Simulation summary

Task: estimate the HSE06 result for rhombohedral SnTe.
Answer: assured density-of-states mass of the holes in HSE06 0.17 mₑ

Q: What does HSE06 give for beta-InSe?
A: The assured density-of-states mass of the holes in HSE06 is 0.62 mₑ.